Relaxed structures from a DFT study of N on O's site next to a vacancy of Al in Al2O3 (C2/m); on the Al site with 4 O at a mean 1.77 Å and the O site with 3 Al at a mean 1.83 Å

They can include metastable forms, forms that only their symmetry keeps from distorting, and reference structures, such as a clean host or a free molecule. Many lattices were held, and may come from another functional. Learned potentials proposed many of the starting structures, and made any amorphous part.

A supercell with the defect (75 Al, 1 N and 113 O atoms, charge +3, net moment 1 μB), relaxed in HSE06:
189
Lattice="1.3533 11.64 -5.4554 -10.4556 5.82 -5.4297 3.1978 7.275 10.8979" pbc="T T T"
Al -8.45 14.562 -9.273
Al -8.401 17.457 -9.263
O -8.069 11.646 -7.554
O -8.061 14.555 -7.557
O -8.011 17.452 -7.554
Al -5.223 13.101 -7.033
Al -5.231 16.018 -7.049
O -4.291 11.643 -6.695
O -4.301 14.564 -6.702
Al -8.427 13.102 -6.474
Al -2.452 14.623 -6.523
Al -8.388 10.188 -6.424
Al -8.378 16.015 -6.439
O -6.503 10.259 -5.774
O -0.639 11.696 -5.821
O -6.528 13.096 -5.769
O -6.507 15.936 -5.777
O -6.488 18.881 -5.794
O -2.569 10.216 -5.118
O -8.579 11.652 -5.067
O -8.58 14.53 -5.07
O -2.581 15.969 -5.107
O -8.471 8.775 -5.043
O -2.76 13.096 -5.035
Al -0.746 10.188 -4.475
Al -6.843 11.679 -4.483
Al -6.846 14.514 -4.485
Al -6.642 5.848 -4.443
Al -6.612 8.775 -4.447
Al -0.677 13.091 -4.426
Al -6.622 17.416 -4.441
Al -6.654 20.337 -4.432
O -4.751 8.857 -4.109
O 1.076 10.209 -4.123
N -3.747 13.093 -4.132
O 1.115 13.094 -4.111
O -4.762 17.332 -4.095
O -4.444 11.984 -4.009
O -4.447 14.201 -4.006
Al -3.881 7.331 -3.849
Al -3.721 10.253 -3.779
Al -3.737 15.932 -3.77
O -6.961 4.391 -3.301
O -6.924 7.328 -3.314
O -1.119 8.759 -3.328
O -6.859 10.28 -3.32
O -1.117 11.662 -3.328
O -6.951 13.096 -3.319
O -1.121 14.516 -3.318
O -6.864 15.909 -3.319
O -6.933 18.859 -3.305
O -6.938 21.809 -3.31
O -3.484 4.395 -2.157
O -3.486 7.289 -2.133
O -3.487 10.222 -2.056
O -3.487 15.973 -2.05
O -3.483 18.913 -2.113
Al -0.707 5.815 -1.624
Al -6.562 7.289 -1.599
Al -0.714 8.74 -1.617
Al -6.543 10.206 -1.594
Al -0.676 11.646 -1.622
Al -6.556 13.098 -1.604
Al -0.66 14.544 -1.616
Al -6.546 15.99 -1.591
Al -0.679 17.444 -1.598
Al -6.567 18.905 -1.588
Al -6.561 21.823 -1.594
O 0.23 4.361 -1.314
O -5.64 5.826 -1.306
O 0.213 7.281 -1.337
O -5.624 8.747 -1.302
O 0.239 10.19 -1.33
O -5.561 11.672 -1.348
O 0.279 13.089 -1.334
O -5.56 14.524 -1.344
O 0.272 15.992 -1.326
O -5.624 17.446 -1.292
O -5.634 20.364 -1.299
Al -3.802 5.833 -1.005
Al -3.8 8.683 -0.971
Al 2.132 13.089 -0.993
Al -3.792 17.516 -0.959
Al -3.797 20.378 -0.961
Al -3.855 11.465 -0.751
Al -3.85 14.732 -0.748
O -2.008 2.852 -0.358
O -1.982 5.803 -0.358
O -7.836 10.195 -0.361
O -2.025 11.7 -0.426
O -7.842 13.091 -0.366
O -2.015 14.498 -0.422
O -1.989 8.739 -0.343
O -1.967 17.45 -0.337
O -3.977 13.098 0.284
O -3.963 7.251 0.376
O 1.976 11.597 0.372
O 1.982 14.534 0.363
O -3.951 18.927 0.397
O -3.947 21.84 0.398
O -3.967 10.131 0.461
O -3.957 16.059 0.47
Al -2.12 4.345 0.991
Al -2.153 7.245 1.019
Al -8.009 11.628 1.011
Al -2.082 13.094 0.98
Al -2.11 18.942 1.027
Al -2.119 10.132 1.067
Al -2.093 16.056 1.062
O -0.301 4.327 1.334
O -0.33 7.256 1.329
O -6.176 8.676 1.346
O -0.3 10.192 1.315
O -6.151 11.625 1.316
O -0.261 13.086 1.292
O -6.158 14.556 1.318
O -0.267 15.993 1.304
O -0.264 18.919 1.342
O -6.197 20.388 1.349
O -6.2 17.478 1.351
Al 0.697 2.911 1.626
Al 0.588 5.805 1.623
Al -5.251 7.213 1.637
Al 0.586 8.715 1.621
Al 0.67 11.63 1.603
Al -5.25 13.092 1.635
Al 0.678 14.54 1.597
Al 0.67 17.454 1.575
Al -5.262 18.932 1.629
Al -5.29 10.14 1.688
Al -5.289 16.032 1.685
O -2.469 5.777 2.149
O -2.437 11.644 2.108
O -2.419 14.547 2.107
O -2.434 8.696 2.169
O -2.408 17.491 2.17
O -2.414 20.389 2.165
O 1.105 2.907 3.327
O 1.07 5.81 3.304
O 1.057 8.716 3.305
O 1.085 11.619 3.301
O -4.829 13.107 3.332
O 1.079 14.533 3.3
O 1.076 17.429 3.282
O -4.844 10.186 3.366
O -4.839 16.024 3.365
O 1.014 20.372 3.353
Al -2.029 11.635 3.831
Al -2.013 14.542 3.827
Al -2.024 8.713 3.877
Al -2.019 17.462 3.872
O -1.088 7.253 4.141
O -1.091 10.179 4.119
O -1.08 13.085 4.101
O -1.084 16.002 4.119
O -6.99 11.65 4.158
O -6.983 14.559 4.16
Al 0.76 7.264 4.449
Al 0.757 10.175 4.444
Al 0.764 13.079 4.434
Al 0.765 15.972 4.433
Al 0.76 18.84 4.373
Al 0.777 4.36 4.453
Al -5.141 11.651 4.485
Al -5.133 14.559 4.486
O -3.316 8.729 5.121
O 2.607 10.16 5.066
O -3.307 11.652 5.095
O 2.589 13.092 5.076
O -3.29 14.589 5.091
O 2.594 16.02 5.074
O 0.621 5.809 5.806
O 0.606 8.72 5.816
O 0.607 11.632 5.793
O -5.279 13.121 5.837
O 0.602 14.565 5.796
Al 2.436 8.727 6.434
Al 2.422 11.646 6.439
Al 2.422 14.554 6.438
Al -3.465 10.205 6.468
O -1.619 10.201 6.793
O -1.61 13.141 6.761
Al -0.691 11.673 7.027
Al -0.686 8.742 7.067
O 2.147 7.272 7.576
O 2.123 10.176 7.577
O 2.097 13.1 7.568
Al 2.538 7.285 9.289
Al 2.51 10.173 9.289
